Calculations on NaLiO2 (P6_3/mmc) with r2SCAN+D4 yield an average electron effective mass of 0.59 m_e. Calculations on MgBeCdSe3 (Cc) with r2SCAN meta-GGA yield an average electron effective mass of 0.20 m_e.